{"formula": "bare C54-TiSi2(001)", "case": "recoil ejection of Ti from the surface, Ti kicked along the outward surface normal, bonded to the surface by 2 Ti-Ti and 8 Ti-Si bonds, 0.07 Å beneath the topmost atom, 1.57 nm² supercell, T = 0 K", "xc": "r2SCAN molecular dynamics", "remark": "not checked against measurements; the free atom's calculated spin isn't the real one's", "outward kinetic energy left to the Ti once it has escaped (estimated after a recoil of 7.239 eV) [eV]": 0.30, "outward kinetic energy left to the Ti once it has escaped (estimated after a recoil of 9.505 eV) [eV]": 2.64}